Computed values

Crystal & Space group & Method & Shear modulus [GPa] & Young's modulus [GPa] \\
\hline
CuSrAs & P6$_{3}$/mmc & r²SCAN+U & 46 & 111 \\
Al$_{2}$PdFe & Fm$\bar{3}$m & r²SCAN+rVV10 & 84 & 210 \\
BeCuCo$_{3}$Si$_{3}$ & R3 & r2SCAN & 112 & 286 \\
Fr4Sr3CaBi4 & P-42m & r²SCAN+rVV10 & 7 & 19 \\